First-principles data

a-InGaZnO$_{4}$ (low density, 5.24 g/cc), O atom (neighbours Zn at 1.90 Å (which has 4 O), Ga at 1.92 Å (4 O), Zn at 2.02 Å (4 O), Zn at 2.04 Å (4 O)), sample 7, generated by quenching, no defect introduced, smeared by 1 eV, energy axis anchored to the peak position measured for ZnO by r2SCAN with half a core hole (remark: not checked against measurements; a learned potential made the glass) → peak cross-section of the O K-edge absorption (the only peak) 1.39 Mb
amorphous oxide of In and Ga in the atomic ratio 1:5, O atom (neighbours Ga at 1.82 Å (which has 4 O), Ga at 1.90 Å (4 O), In at 2.14 Å (5 O)), sample 8, generated by quenching, no defect introduced, smeared by 1 eV, energy axis anchored to the peak position measured for ZnO by r2SCAN with a full core hole (remark: not checked against measurements; a learned potential made the glass) → peak cross-section of the O K-edge absorption (1st of 4 peaks) 0.94 Mb, peak cross-section of the O K-edge absorption (2nd of 4 peaks) 1.25 Mb, peak cross-section of the O K-edge absorption (3rd of 4 peaks) 0.57 Mb, peak cross-section of the O K-edge absorption (4th of 4 peaks) 0.37 Mb
amorphous In-Ga-Zn oxide (In:Ga:Zn = 5:1:6), O atom (neighbours Zn at 1.96 Å (which has 4 O), Zn at 2.02 Å (4 O), Zn at 2.08 Å (3 O), In at 2.26 Å (6 O); 2.35 Å from the defect) at an O vacancy (charge 0; the missing O was bonded to 4 Zn; nearest metals Zn at 1.6 Å, Zn at 1.6 Å, Zn at 1.7 Å, Zn at 2.1 Å and Ga at 3.5 Å), 1 eV broadening, energy scale calibrated to ZnO's measured peak by r2SCAN with half a core hole (remark: not checked against measurements; a learned potential made the glass) → peak cross-section of the O K-edge absorption (1st of 2 peaks) 1.45 Mb, peak cross-section of the O K-edge absorption (2nd of 2 peaks) 0.58 Mb
amorphous Ga-Zn oxide (Ga:Zn = 1:2), O atom (neighbours Ga at 1.89 Å (which has 4 O), Zn at 2.00 Å (4 O), Zn at 2.04 Å (3 O), Zn at 2.11 Å (5 O); 2.8 Å from the defect) at an O vacancy (charge +2; the missing O was bonded to 1 Ga and 3 Zn; nearest metals Zn at 2.1 Å, Zn at 2.3 Å, Zn at 2.5 Å, Ga at 3.1 Å and Zn at 3.3 Å), 1 eV broadening, energy scale calibrated to ZnO's measured peak by LAK with a full core hole on r2SCAN geometries (remark: not checked against measurements; a learned potential made the glass; includes a lasting rearrangement of the glass) → peak cross-section of the O K-edge absorption (1st of 3 peaks) 0.93 Mb, peak cross-section of the O K-edge absorption (2nd of 3 peaks) 0.88 Mb, peak cross-section of the O K-edge absorption (3rd of 3 peaks) 0.52 Mb